Computed values

When Cu segregated to the Σ3 (111)[1$\bar{1}$0] symmetric tilt GB in body-centred cubic Mo (sitting substitutionally on Mo positions, solute excess counted as 2.91 solute atoms per nm²) is calculated with r2SCAN meta-GGA, the shortest Cu-Mo distance is 2.41 Å, the Bader charge of the Cu solute is -0.67 e and the expansion normal to the boundary, relative to the clean one is -0.18 Å.